Simulation summary

BEEF-vdW predicts that a Hf$_5$N$_4$(1 0 0) slab (space group I4/m, No. 87) (7.1 Å film) has a work function φ of 3.06 eV.
r2SCAN predicts that the $\mathrm{Va_{Nb}}^{0}$ defect in NbTi$_4$CN$_4$ (space group R3m, No. 160) (40-atom cell) has a mean radial displacement of the defect's first coordination shell (positive outward) of 0.028 Å and a displacement d$_{max}$ of the most displaced host atom of 0.103 Å.
r2SCAN predicts that InZnSr$_3$ (space group Cmcm, No. 63) has a calculated energy gap of 0.00 eV.
PBEsol gives In$_2$AlAs$_3$ (space group Cmc2$_1$, No. 36) a calculated energy gap of 0.39 eV.